Calculated properties

Compound	Space group	Method	ΔE_RPA relative to the competing phase mixture [meV/atom]
Cu2O2Sr	I4_1/amd, no. 141	the RPA on the rivals' mixture (on r2SCAN's orbitals)	-50
ordered Mg0.25Cd0.75Te	Amm2, no. 38	the RPA on the rivals' mixture (on r2SCAN's orbitals)	3
BaMg2O3	Immm, no. 71	the RPA on the rivals' mixture (on r2SCAN's orbitals)	51
HfO4Sn	Cmmm, no. 65	the RPA on the rivals' mixture (on r2SCAN's orbitals)	25
CaLi2Pt3	P6/mmm, no. 191	the RPA on the rivals' mixture (on r2SCAN's orbitals)	41
Pt5Se8	F-43m	the RPA on the rivals' mixture (on r2SCAN's orbitals)	82